## Cd₂MgO₆Pb₃ (No. 44)
rVV10 results
remark: doubtful: the cell and its end members may not have kept one structure
ΔH_mix relative to CdPbO₂ (P4mm) and MgPbO₂ (P4mm): 18.37 meV atom⁻¹